{"compound": "4H-SiC", "system": "Pt dopant on a Si site, 4H polytype, charge 0, spin 1, on the hexagonal site of Si, about Cs symmetry, nucleus: Pt with 4 C at 2.03 to 2.09 Å, part of the defect and with the most spin", "method": "DD-PBE0 on HSE06 geometries", "remark": "transition-metal guests' couplings missed their lab check; the ground state is unsure; the orbital term is left out, and may be large", "axial ¹⁹⁵Pt hyperfine coupling b (A∥ = a + 2b) [MHz]": -139}